First-principles data

HSE06 run on CaInAlF6 (P312), neutral H interstitial, 27-atom cell finished: greatest distance moved by any host atom = 0.623 Å
PBEsol run on W2Co3Ni3 (R32), (10-10) face, 5.8 Å thick layer finished: magnetic moment per atom = 0.11 Bohr magnetons per atom
rev-vdW-DF2 run on Sc4Ir7Ge6 (Im-3m), substitutional Ti impurity at the Sc site, 1-in-8 replacement (remark: doubtful: it includes the strain energy of another functional's geometry) finished: substitutional energy = 1.23 eV
HSE06 run on BaPdGeSi2 (I4mm), substitutional As impurity at the Ge site, 1-in-5 replacement (remark: doubtful: it includes the strain energy of another functional's geometry) finished: substitutional energy = -0.40 eV
HSE06 run on Sc3In7 (P-1), substitutional Zr impurity at the Sc site (next to 10 In and 2 Sc), 1-in-9 replacement finished: electronic density of states near the Fermi level (within about 0.4 eV) = 0.404 states/eV per atom
HSE06 run on CsZnInCl6 (P312) finished: electron effective mass = 0.65 m0
HSE06 run on K2Na2ThO4 (C2/m) finished: calculated maximum gap around the Fermi energy = 3.322 eV, calculated energy gap between occupied and unoccupied states = 3.322 eV
r²SCAN run on ZrTiAs2 (P63mc), (11-20) face, 5.5 Å thick layer finished: electronic density of states near the Fermi level (within about 0.2 eV) = 0.506 states/eV per atom
PET-MAD-S 1.6 (machine-learned potential) run on AlIn2GaAs4 (P-42m) finished: highest Gamma-point phonon wavenumber of the calculated cell = 331.3 cm^-1, energy of mixing ΔE_mix (reference states: AlGa3As4 and AlIn3As4, both in space group P-43m) = 12.03 meV per atom
PBEsol run on perovskite sodium iron trifluoride, (100) face, 11.3 Å thick layer finished: magnetic moment per atom = 0.80 Bohr magnetons per atom
PBEsol run on CsKAc2Cl8 (Imma) finished: electron effective mass = 0.96 m0
HSE06 run on Ga7AlN6P2 (Pm) finished: calculated maximum gap around the Fermi energy = 0.481 eV, calculated energy gap between occupied and unoccupied states = 0.481 eV
mBEEF run on In6GaP7 (R3), substitutional Sn impurity at the P site (site 3 of 3), 1-in-14 replacement finished: calculated maximum gap around the Fermi energy = 0.860 eV, calculated energy gap between occupied and unoccupied states = 0.000 eV
r²SCAN+rVV10 run on NbMo3Se6Te2 (P3m1), neutral Mo monovacancy (site 2 of 3), supercell size: 36 atoms finished: average outward displacement of the defect's nearest neighbors = -0.004 Å, greatest distance moved by any host atom = 0.224 Å
PBEsol run on Au2Ag7Ga2 (C2/m) finished: mean atomic volume = 16.8 Å³/atom
PET-OMAD-S (machine-learned potential) run on Ir4Sb4SeS3 (R3) finished: formation energy = -0.51 eV atom⁻¹
HSE06 run on LaIrPdGa2 (P4/nmm), neutral Pd vacancy, 30-atom cell finished: electronic density of states near the Fermi level (within about 0.4 eV) = 0.541 states/eV per atom
mTASK run on Y4Rh3Au (P4/mmm) finished: electronic density of states near the Fermi level (within about 0.4 eV) = 0.488 states/eV per atom
r²SCAN run on ZnCdHg3STe4 (Cm) finished: formation energy = -0.34 eV atom⁻¹
SCAN+rVV10 run on AgAlSe2 (P-4m2) finished: calculated maximum gap around the Fermi energy = 1.183 eV, calculated energy gap between occupied and unoccupied states = 1.183 eV; vs expt.: AgAlSe2 (chalcopyrite, I-42d): band gap 2.55 eV
SevenNet-l3i5 (machine-learned potential) run on La2GaTe (Cmcm), (001) surface, 4.4 Å film finished: surface formation energy = 0.53 J/m²
r²SCAN+rVV10 run on W3SnS4Se4 (Pm), neutral Sn-on-W antisite (next to 1 S and 5 Se), 24-atom cell finished: electronic density of states near the Fermi level (within about 0.4 eV) = 0.377 states/eV per atom
SOGGA run on Ba2Zn4AlSn3 (C222), substitutional Cu impurity at the Zn site (site 2 of 3), 1-in-12 replacement (remark: doubtful: it includes the strain energy of another functional's geometry) finished: substitutional energy = 0.24 eV
r²SCAN run on Ba2AuCuAs2 (P-6m2) finished: electronic density of states near the Fermi level (within about 0.4 eV) = 0.136 states/eV per atom
r²SCAN run on MgPd7As2Te2 (I4/mmm), substitutional P impurity at the As site, 1-in-4 replacement finished: cell parameter a = 3.941 Å, lattice constant c = 29.10 Å, average distance from the dopant site to its 5 nearest neighbors = 2.326 Å, relative change in mean atomic volume = -0.999 %
r²SCAN run on G-phase MnAl12, substitutional Li impurity at the Mn site, 1-in-4 replacement finished: substitutional energy = 1.72 eV
HSE03 run on BaAu2GaAl (I-4m2) finished: electronic density of states near the Fermi level (within about 0.4 eV) = 0.454 states/eV per atom
PBEsol+DMFT run on CrV2WN4 (P-6m2) finished: maximum dynamically screened moment of a d shell in the paramagnetic state = 0.539 μB, largest instantaneous d-shell moment m_inst = 1.976 μB
HSE06 run on Sr2IrAuIn4 (Amm2), neutral Au-on-Ir antisite defect, supercell size: 32 atoms finished: electronic density of states near the Fermi level (within about 0.4 eV) = 0.379 states/eV per atom
MS-B86bl run on Sr2SnSb2 (P4/mbm), (100) face, 16.4 Å thick layer (remark: doubtful) finished: electronic density of states near the Fermi level (within about 0.2 eV) = 0.284 states/eV per atom
HSE06 run on YCo2Zn10 (C2/m) finished: electronic density of states near the Fermi level (within about 0.4 eV) = 0.302 states/eV per atom, spin polarisation near the Fermi level = -4.47 %, maximum site-projected spin moment = 1.879 μB
r²SCAN run on Cu2CdSiSe4 (Pmn21), substitutional C impurity at the Se site (site 2 of 3), 1-in-16 replacement finished: maximum site-projected spin moment = 0.008 μB